DFT results

Crystal  Space group  Functional  Energy above the convex hull [meV/atom]  E_coh per atom [eV/atom]  Volumetric mass density [g/cm^3]  Formation energy E_f calculated with spin–orbit coupling (SOC) [eV/atom]  measured
Gd(IO3)3  P21/c  DFT-r2SCAN  0.0  3.61  5.68  -1.025  density 5.7 g/cm³ (single crystal); Gd(IO3)3 (phase not stated): formation enthalpy -327 kcal/mol, or -1.09 eV/atom (298 K)